DFT results

* TaMo$_2$C$_2$ in #166: DFT (PBEsol) lowest optical phonon frequency at Γ (imaginary shown as negative) 115.2 cm⁻¹
* Nb16AgAu in C2/m: DFT (PBEsol) lowest optical phonon frequency at Γ (imaginary shown as negative) 58.86 cm⁻¹
* YNi4SnAl2 in R-3m: DFT (PBEsol) lowest optical phonon frequency at Γ (imaginary shown as negative) 81.96 cm⁻¹
* YTaIr$_2$Sb$_2$ in #31: PET-MAD-S 1.6 (machine-learned potential) lowest optical phonon frequency at Γ (imaginary shown as negative) 58.69 cm⁻¹
* YAu$_4$Mg$_2$ in #139: PET-OMAD-S (machine-learned potential) lowest optical phonon frequency at Γ (imaginary shown as negative) 54.23 cm⁻¹
* Cr$_8$Ru in #139: MACE-MPA-0 (machine-learned potential) lowest optical phonon frequency at Γ (imaginary shown as negative) 129.1 cm⁻¹
* HfPdMnGa in #216: DFT (PBEsol) lowest optical phonon frequency at Γ (imaginary shown as negative) 164.4 cm⁻¹
* ordered Mg$_{0.2}$Hg$_{0.8}$Se$_{0.4}$Te$_{0.6}$ in #119: DFT (r2SCAN) lowest optical phonon frequency at Γ (imaginary shown as negative) 14.73 cm⁻¹
* TaVW6 in Cmmm: hybrid DFT (HSE06) lowest optical phonon frequency at Γ (imaginary shown as negative) 143.8 cm⁻¹
* Ti$_6$CoPd in #200: DFT (r2SCAN) lowest optical phonon frequency at Γ (imaginary shown as negative) 107.7 cm⁻¹
* C$_6$H$_4$N$_2$Se in #14, at 3 GPa: r2SCAN+D3(BJ) lowest optical phonon frequency at Γ (imaginary shown as negative) 39.53 cm⁻¹
* Ru$_2$RhNiAl$_4$ in #99: DFT (PBEsol) lowest optical phonon frequency at Γ (imaginary shown as negative) 98.56 cm⁻¹
* PbGe$_4$S$_3$Te$_2$ in #107: DFT (PBEsol) lowest optical phonon frequency at Γ (imaginary shown as negative) -112.9 cm⁻¹
* Pt$_3$Ag$_2$Cu$_2$ in #12: DFT (r2SCAN) lowest optical phonon frequency at Γ (imaginary shown as negative) 76.08 cm⁻¹
* GaB3N2As2 in Pmm2: PET-MAD-S 1.6+D3(BJ) (machine-learned potential) lowest optical phonon frequency at Γ (imaginary shown as negative) -365.4 cm⁻¹
* MnRu$_2$Co in #139: SevenNet-l3i5 (machine-learned potential) (remark: not the ground state) lowest optical phonon frequency at Γ (imaginary shown as negative) 138.6 cm⁻¹
* cubic CsSnCl$_3$: DFT (r2SCAN) lowest optical phonon frequency at Γ (imaginary shown as negative) -70.97 cm⁻¹
* GaIn$_4$AsBi$_4$ in #160: PET-OMat-S (machine-learned potential) lowest optical phonon frequency at Γ (imaginary shown as negative) 12.57 cm⁻¹
* Pr$_2$ZrO$_2$ in #139: DFT (PBEsol) lowest optical phonon frequency at Γ (imaginary shown as negative) 75.08 cm⁻¹
* TiAl$_8$ in #139: PET-OMat-S (machine-learned potential) lowest optical phonon frequency at Γ (imaginary shown as negative) 131.0 cm⁻¹
* Rb$_2$K$_2$MgP$_2$ in #166: DFT (PBEsol) lowest optical phonon frequency at Γ (imaginary shown as negative) 42.59 cm⁻¹
* Ti$_2$NbRu$_3$ in #38: PET-OMat-S (machine-learned potential) lowest optical phonon frequency at Γ (imaginary shown as negative) 48.04 cm⁻¹
* wurtzite GeC in P63mc, -2.25% biaxial strain in the (0001) plane: DFT (PBEsol) lowest optical phonon frequency at Γ (imaginary shown as negative) 152.6 cm⁻¹, mean clamped-ion dielectric constant 7.767, isotropically averaged refractive index n(λ → ∞) 2.787, birefringence n$_∥$ − n$_⊥$ relative to the optic axis 0.124
* Zr$_2$AgAuCd$_4$ in #38: MACE-MPA-0 (machine-learned potential) lowest optical phonon frequency at Γ (imaginary shown as negative) 18.14 cm⁻¹
* WGaF6 in F-43m: PET-MAD-S 1.6 (machine-learned potential) lowest optical phonon frequency at Γ (imaginary shown as negative) -51.64 cm⁻¹
* BaMg$_2$Cu$_3$ in #123: PET-OMat-S (machine-learned potential) lowest optical phonon frequency at Γ (imaginary shown as negative) 55.87 cm⁻¹
* ordered AlSe$_{0.5}$S$_{0.5}$ in #8: PET-OMat-S+D3(BJ) (machine-learned potential) lowest optical phonon frequency at Γ (imaginary shown as negative) 134.8 cm⁻¹
* willemite-II Si3N4 in I-43d, +1% biaxial strain in the (001) plane: DFT (PBEsol) lowest optical phonon frequency at Γ (imaginary shown as negative) 269.8 cm⁻¹, mean clamped-ion dielectric constant 4.754, isotropically averaged refractive index n(λ → ∞) 2.180, birefringence n$_∥$ − n$_⊥$ relative to the optic axis -0.008 [measured: unstrained Si3N4 (amorphous): electronic permittivity 4.2; unstrained Si3N4 (phase not stated): refractive index 2 (at 500 nm)]
* C$_4$H$_{12}$I$_4$N$_2$ in #2, at 1.5 GPa: hybrid DFT (HSE06) lowest optical phonon frequency at Γ (imaginary shown as negative) 43.22 cm⁻¹
* PtNi4 in I4/mmm: DFT (PBEsol) lowest optical phonon frequency at Γ (imaginary shown as negative) 101.3 cm⁻¹
* NaBeAs in #194, under biaxial strain of -1% in the (10$\bar{1}$0) plane: DFT (PBEsol) lowest optical phonon frequency at Γ (imaginary shown as negative) 68.89 cm⁻¹, mean clamped-ion dielectric constant 8.405, isotropically averaged refractive index n(λ → ∞) 2.899
* Ir$_4$Ru$_5$Ni in #123: SevenNet-0 (machine-learned potential) lowest optical phonon frequency at Γ (imaginary shown as negative) -70.30 cm⁻¹